Q: What does r²SCAN give for Ga4Rh3IrLa2 (P-4m2)?
A: The unit-cell edge length a is 4.312 Å and the lattice parameter c is 10.12 Å.

Task: estimate the HSE06+D3(BJ) result for the Lu(Hf) defect in TiHfTe4 (P2/m) (1/4 substitution).
Answer: ΔE_sub -0.63 eV